When N_Al in orthorhombic scandium aluminum nitride ScAlN2 [Pmc2_1, No. 26] is calculated with r²SCAN with HSE06 band edges, the transition level (-4/-3) below Ec is 0.99 eV.
When N vacancy in amorphous Si3N4 is calculated with DFT-HSE06 (remark: this method failed its lab check in oxides; a learned potential made the glass), the σ of ε(+1/0) − E_VBM over sites is 0.37 eV, the σ of ε(0/-1) − E_VBM over sites is 0.58 eV and the σ of ε(+1/-1) − E_VBM over sites is 0.45 eV.